Simulation summary

compound & symmetry & method & E_f [eV per atom] \\
\hline
Zr4S3OH4Br4 & R3m & r²SCAN+D3(BJ) & -1.62 \\